Crystal, Case, Method, Remark, Lower limit of log10 of the uptake rate on Ru(0001) over that on SiOCH (250 °C), Lower limit of log10 of the uptake rate on Ru(0001) over that on SiOCH (350 °C), Upper limit of log10 of the uptake rate on Ru(0001) over that on SiOCH (250 °C), Upper limit of log10 of the uptake rate on Ru(0001) over that on SiOCH (350 °C)
"bare Ru(0001) vs. methylated amorphous SiO2 standing in for SiOCH, σ(Si-CH3) = 2.8 nm⁻², σ(OH) = 1.4 nm⁻²", "initial uptake of tricarbonyl(trimethylenemethane)ruthenium after the inhibitor benzaldehyde (100 Pa; a full layer wherever it stays), gas-phase precursor at a pressure of 10 Pa", transition-state theory on r²SCAN+rVV10 (no better than guessing on published processes), "this method missed its lab check on sticking probabilities; first steps on ideal surfaces, not a film's selectivity; one patch of a glass that a learned potential made; the limits are for a further step that takes 1 s or no time; the slab may have a lower form; this approach missed its lab check on selectivity; uptake on Ru(0001) may be too high; uptake on SiOCH is rough", -5.4, -4.7, -4.0, -1.4